oxygen on a monolayer of Mo on Pt on Re(0001) at -2% strain / r2SCAN / adsorption energy of oxygen at a coverage of 1/4 ML: -4.02 eV / adsorption energy E_ads of the O added between 1/4 and 1/2 ML: -4.27 eV / differential O chemisorption energy (1/2 → 1 ML): -3.81 eV / O–surface stretching frequency at 1/4 ML: 538 cm⁻¹